amorphous HfO2 with 6.7 OH per nm², S atom (bonded to 4 F) of intact adsorbed SF4, coverage 0.84 per nm² / r²SCAN+rVV10 (remark: one small patch, and a learned potential made the glass) / shortest bond length S-F 1.57 Å / longest bond length S-F 1.85 Å / height above the adsorbate-free surface's top heavy atom -1.3 Å